DFT results

LAK on r2SCAN geometries run on InGaZnO4 in the amorphous state, Ga atom (bonded to 4 O; 3.39 Å from the defect) at an O vacancy (charge +2; the missing O was bonded to 2 In and 1 Ga; nearest metals In at 2.3 Å, In at 2.5 Å, Ga at 3.0 Å, In at 3.2 Å and Ga at 3.4 Å) (remark: such values missed their lab check; a learned potential made the glass) finished: quadrupole coupling C_Q of ⁷¹Ga = -17.3 MHz
r2SCAN+rVV10 with HSE06 band edges run on molybdenite (MoS2) in P6_3/mmc, Sb_S defect (remark: this method missed its lab check) finished: highest stable charge = 0.00 e, lowest stable charge = -1 e
HSE run on wurtzite AlN, Ru_Al defect, spin magnetic moments of 1 and 2 μB in charge states 0 and -1, respectively (remark: the spin is unsure; such barriers missed their lab check, and real ones can be far lower) finished: classical capture barrier from the configuration-coordinate curves (electron capture at charge 0) = 0.70 eV, Marcus capture barrier (electron capture at charge 0) = 0.66 eV
r²SCAN run on beta-Ga2O3, Li_Ga defect, charge -2, on the Ga site with 6 O at 1.94 to 2.07 Å, atom: Ga with 6 O at 1.87 to 2.16 Å, 3.0 Å from the defect finished: Bader charge of Ga (ground state) = 1.99 e, change in the Bader charge of Ga (from the perfect crystal) = -0.01 e
rev-vdW-DF2 run on MoS2/MoS2/WS2 trilayer (bottom to top) with AbA CaC AcA stacking, site letters run upward, cations lowercase and anions uppercase, layers constrained to equal in-plane lattice constants (remark: not checked against measurements) finished: lattice constant = 3.166 Å, interlayer binding energy (per interface) = 22.71 meV/Å², electrostatic potential step (vacuum above minus below) = 98.5 mV, out-of-plane 2D polarization (positive upward) = 0.872 pC/m
ωB97M-V//ωB97X-D3(BJ) run on the gas-phase dissociation Se(NMe2)(OH)⁻ → Se(NMe2)⁻ + OH (remark: not checked against measurements) finished: dissociation energy at 0 K = 1.38 eV
transition-state theory on rev-vdW-DF2//r2SCAN+rVV10 run on clean Mo(110) surface, reaction MoCp2H2 → C10H11Mo* + H* (by C-H scission; MoCp2H2 = bis(cyclopentadienyl)dihydridomolybdenum), at a gas pressure of 10 Pa, in a 1.12 nm² simulation cell (remark: this method missed its lab check on sticking probabilities; assumes that the H is carried off; the adsorbed molecule has a nearly broken bond; with estimated vibrations) finished: log10 of the net rate per site in s⁻¹, ignoring competing reactions (150 °C) = 4.2, log10 of the net rate per site in s⁻¹, ignoring competing reactions (250 °C) = 4.2, log10 of the net rate per site in s⁻¹, ignoring competing reactions (350 °C) = 4.1, log10 of the net rate per site in s⁻¹, ignoring competing reactions (450 °C) = 4.1
HSE06 on r2SCAN+rVV10 geometries run on zinc blende Zn0.67Mg0.33O with uncompensated vacancies on 6.25% of the O sites, zero pressure, one Zn32Mg16O45 SQS (remark: this method missed its lab check) finished: theoretical band gap (counting any defect levels) = 2.6 eV
RPBE at r2SCAN's lattice run on 4H-SiC in P6_3mc, As_Si–H_i center, 4H polytype, charge 0, Cs symmetry, local vibrational mode: the 3rd highest of 3 finished: harmonic wavenumber = 1414 cm-1
optB88-vdW//r2SCAN+rVV10 run on clean Ru(0001) surface, reaction Ru(EtCp)(NC4H4) → Ru(EtCp)* + NC4H4* (Ru(EtCp)(NC4H4) = (ethylcyclopentadienyl)(pyrrolyl)ruthenium) at a full inhibitor layer of (dimethylamino)trimethylsilane (bound by SiMe3(NMe2) → SiC5H14N* + ½ H2; 1.9 per nm²), cell footprint 1.57 nm² (remark: not checked against measurements; the inhibitors move aside, over an unknown barrier; the top may be a constrained point on the way into the layer) finished: transition-state energy (relative to the separated reactants) = -0.52 eV, shift of the transition-state energy by the inhibitor (inhibited less uninhibited surface, each at its best site) = 2.62 eV
scalar-relativistic r2SCAN run on isolated Ni⁰–In⁰ atom pair, different orbitals for different spins, lowest state found finished: expectation value of S² (0.3 Å apart) = 0.75, expectation value of S² (0.35 Å apart) = 3.77, expectation value of S² (0.4 Å apart) = 0.76, expectation value of S² (0.45 Å apart) = 3.75, expectation value of S² (0.5 Å apart) = 3.76, expectation value of S² (0.6 Å apart) = 0.76
r2SCAN on HSE06 geometries run on m-HfO2, Mo_Hf defect, charge 0, spin 1, about C1 symmetry, nucleus: Hf with 7 O at 2.04 to 2.25 Å, 3.41 Å from the atom with the most spin (remark: hardly checked against measurements for such a metal; the isotropic part lacks core polarization) finished: isotropic ¹⁷⁷Hf hyperfine coupling a = 7.75 MHz, axial ¹⁷⁷Hf hyperfine coupling b (A∥ = a + 2b) = 0.30 MHz
harmonic transition-state theory on optB88-vdW//rev-vdW-DF2 run on elementary step SiF3I* + * → SiF3* + I* on CoSi2(111) with Si termination (remark: the same calculation in rev-vdW-DF2 missed its lab check on barriers) finished: log10 of the forward rate constant in s⁻¹ (200 °C) = 6.7, log10 of the forward rate constant in s⁻¹ (300 °C) = 7.7, log10 of the forward rate constant in s⁻¹ (400 °C) = 8.4, log10 of the backward rate constant in s⁻¹ (300 °C, per site at unit coverages) = -3.0, log10 of the reaction probability per collision from the gas (300 °C) = -5.2
HISS run on beta-Si3N4, Cd_Si defect, spin magnetic moments of 2 and 1 μB in charge states 0 and -1, respectively (remark: the spin is unsure) finished: mass-weighted displacement ΔQ between the charge states (0/-1) = 1.49 amu^½ Å, largest displacement of an atom between the charge states (0/-1) = 0.10 Å
r2SCAN+rVV10 run on shorted thin-film capacitor of wurtzite-structured GaN(0001) with Ta-terminated TaC(111) as top and bottom electrodes, 8 cation planes thick, rock-salt TaC strained to fit the film, single domain, planes counted from the interface that the polarization points away from (remark: not checked against measurements; an interface reacted) finished: mean cation Bader charge in cation plane 7 = 1.35 e, mean cation Bader charge in cation plane 8 = 0.27 e
PBE0-D3(BJ)//ωB97X-D3(BJ) run on the gas-phase dissociative ionization e⁻ + SnCl4(NCMe) → SnCl3(NCMe) + Cl⁺ + 2 e⁻, NCMe: acetonitrile (remark: not checked against measurements) finished: thermochemical threshold energy at 0 K = 16.34 eV